When a regular Si-Si bond plus N near the SiO2-on-Si(001) interface (0.2 Å from interface 2 on the amorphous SiO2 side) is calculated with HISS (remark: one site in one model; shallow levels aren't counted; the defect moves or rebonds away from this site; its rebonding leaves an atom further out short of a bond), the charge state of lowest formation energy with EF at the silicon valence band edge is 1 e and the stable defect charge at the n-type limit of the Si gap (EF = E_CBM) is -1 e.

We ran TASK on interstitial N near the Si(001)/Si4O5N2 interface (depth 1.5 Å in Si (interface 2), bonded to 3 Si in charge state +1 and to 2 Si in charge state -1) (remark: one site in one model; shallow levels aren't counted; includes a wider rearrangement of the stack; its rebonding leaves an atom further out short of a bond; the defect moves or rebonds away from this site) and found that its charge state of lowest formation energy with EF at the silicon valence band edge is 1 e and its stable defect charge at the n-type limit of the Si gap (EF = E_CBM) is -1 e.

We ran TASK on V_Si near the interface of ZrO2-capped SiO2 on Si(001) (in Si, 7.2 Å from interface 1 (upper Si(001) face in contact with SiO2), site coordinated by 4 Si) (remark: one site in one model; shallow levels aren't counted; a nearby site is lower; a lower state of another sort isn't counted; the defect moves or rebonds away from this site) and found that its charge state of lowest formation energy with EF at the silicon valence band edge is 1 e and its stable defect charge at the n-type limit of the Si gap (EF = E_CBM) is -2 e.

We ran DFT-r2SCAN on an O vacancy with added S near the interface of HfO2 on Si(001) (0.3 Å into the amorphous HfO2 from interface 1, the upper (001) face of Si against HfO2) (remark: one site in one model; shallow levels aren't counted; includes a wider rearrangement of the stack) and found that its charge state of lowest formation energy with EF at the silicon valence band edge is 2 e and its stable defect charge at the n-type limit of the Si gap (EF = E_CBM) is 0.00 e.

We ran HISS on V_Si near the interface of HfO2-capped SiO2 on Si(001) (in Si, 4.4 Å from interface 1 (upper Si(001) face in contact with SiO2), site coordinated by 4 Si) (remark: one site in one model; shallow levels aren't counted; the defect moves or rebonds away from this site; a nearby site is lower; a lower state of another sort isn't counted; a broken-symmetry spin state) and found that its charge state of lowest formation energy with EF at the silicon valence band edge is 2 e and its stable defect charge at the n-type limit of the Si gap (EF = E_CBM) is -2 e.